DFT results

As3Ba (P21/c, no. 14) | HSE06 | highest zone-centre vibration of the computed cell 270.7 cm⁻¹
rock-salt HfN | PBEsol (remark: doubtful) | highest zone-centre vibration of the computed cell 504.8 cm⁻¹